Simulation summary

Formula  Symmetry  Theory  Modulus of rigidity [GPa]  Elastic modulus [GPa]  Poisson's ratio  Theoretical density [g cm⁻³]  Bulk modulus [GPa]  A^U
Ag5 Al2 Mg1  No. 139  r²SCAN  30.9  84.1  0.36  7.65  101  8.5
B1 Cu2 Ir3 Mg3  No. 189  r²SCAN  76.4  199  0.30  11  167  0.03
Ge6 Ho4 Rh7  No. 229  r²SCAN  86.4  217  0.26  10.5  150  0.08
Pt2AuZn8  Immm  r²SCAN  24.7  69.3  0.40  11.2  113  4.7
Ag1 Ca2 Pt3 Zn4  No. 115  r²SCAN  22.7  63.3  0.39  9.21  94.3  0.48
Al2 Sc2 Y1  No. 127  r²SCAN  48.3  115  0.19  3.40  60.5  0.50
BiMnIn2S6  P-1  r²SCAN  20.0  53.7  0.34  4.73  55.6  1.3
Al1 Nb4 Ti4  No. 69  r²SCAN  28.8  80.2  0.39  6.19  126  1.0
C<sub>28</sub>H<sub>20</sub>Fe<sub>2</sub>N<sub>4</sub>O<sub>20</sub>Sr  No. 2  r²SCAN+rVV10  9.1  24.4  0.34  2.01  22.4  2.5
Fe7 O8  No. 2  r²SCAN+U  69.1  181  0.31  5.44  155  0.07
Bi2 Sb1 Se3 Y6  No. 12  r²SCAN+rVV10  43.4  108  0.25  6.71  72.1  1.3
Sr4TeS3  R-3m  r²SCAN+rVV10  32.2  79.1  0.23  4.05  48.9  0.59
Au2 Mg1 Sr2  No. 12  r²SCAN  13.9  36.9  0.33  6.98  31.7  3.4
monoclinic K<sub>2</sub>TeBr<sub>6</sub>  No. 14  r²SCAN+rVV10  5.7  15.1  0.33  3.83  14.7  1.1
Ge1 Mg23 Y6  No. 225  r²SCAN  24.3  61.6  0.27  2.64  44.3  1.6
As1 S2 Sc4 Se1  No. 10  r²SCAN  59.3  147  0.24  4.34  96.0  0.80